compound	symmetry	case	functional	remark	result
B11 TiAg(100) surface	-	thickness t = 7.2 Å	GGA-PBEsol	-	mean nearest-neighbour distance 2.738 Å; distance between the top and bottom atomic planes of the slab 5.750 Å; minimum nearest-neighbour distance 2.616 Å
platinum palladium germanide (PtPdGe2)	Pmc2_1	(010) slab, thickness t = 6.3 Å	WC	doubtful: it includes the strain energy of another functional's geometry	surface energy σ 1.8 J m-2